{"formula": "Cr-jarosite KCr₃(SO₄)₂(OH)₆", "xc": "r2SCAN+U", "volume [Å³/atom]": 10.0}
{"formula": "Rb2PtS5", "sg": "P21/m", "xc": "r2SCAN+rVV10", "volume [Å³/atom]": 26.2}